Computed values

HSE06-D3(BJ)//r2SCAN+rVV10 gives the etch step (*Si)(*SiH)2Si• + HBr(g) → (*Si)(*SiH)2SiBr + H(g) (the dangling bond taking Br from HBr) on Si(110) surface with each topmost Si atom bonded to one H atom (1.25 nm² surface cell) (remark: its k-points omit Γ, so the gap may be too wide) a computed gap between the highest occupied and lowest unoccupied levels of the thin slab before reaction, including surface states of 1.57 eV, a slab HOMO energy vs. vacuum before the reaction step of -5.28 eV, a slab LUMO energy vs. vacuum before the reaction step of -3.71 eV, a computed HOMO–LUMO gap of the thin slab after the step (including surface states, any gaseous product removed) of 2.51 eV, a vacuum-referenced energy of the slab's highest occupied state after reaction and desorption of any volatile product of -5.71 eV and a slab LUMO energy vs. vacuum after reaction, with any gas-phase product removed of -3.20 eV.